Calculated properties

- Ce₂Co₂AlAs (P4mm): r2SCAN meta-GGA net magnetization 0.41 μB/atom
- CeCo₂GeSi (I4mm): MACE-MPA-0 (machine-learned potential) lowest ω_opt(Γ) (< 0 if imaginary) 114.1 cm-1
- alpha-bismuth triborate (C2), under uniaxial strain of -2.4% in the [001] direction: DFT (PBEsol) static dielectric constant κ 8.6 [observed: unstrained BiB3O6 (α, C2): static permittivity 12 (single crystal, 298 K, component eps11, constant stress)]
- TiHfC₂ (P3m1): r2SCAN+rVV10 density of states N(E) averaged over approximately EF ± 0.2 eV 0.086 states/eV per atom
- In₃Ga₂Al₃N₈ (Pm): MACE-MPA-0 (machine-learned potential) heat of formation -0.61 eV per atom
- hafnium titanate (P4̄2₁m), under uniaxial strain of -0.5% in the [100] direction: DFT (PBE) (remark: doubtful) me* 3.54 m₀
- Ag₂TaNbO₆ (R3̄), under uniaxial strain of +1% in the [0001] direction: optB88-vdW me* 0.46 m₀
- As2Te2S (R3m): PBE+D3(BJ) lowest ω_opt(Γ) (< 0 if imaginary) -50.79 cm-1
- Ga₃Al₂P₄As (Cm), under uniaxial strain of +3% in the [001] direction, other dimensions fixed: GFN1-xTB (tight binding) strain energy per atom 7.750 meV/atom, longitudinal stress in uniaxial tension (+) or compression (−) 3.626 GPa
- In₄NP₃ (Amm2): DFT-LDA heat of formation -0.09 eV per atom
- Ti₃SeS₂ (Cm), under uniaxial strain of +1.6% in the [100] direction: DFT-LDA (remark: doubtful) density of states N(E) averaged over approximately EF ± 0.2 eV 0.199 states/eV per atom
- LiTlMn4O10 (Pm): PBE+U maximum spin magnetic moment on a single atom 3.800 μB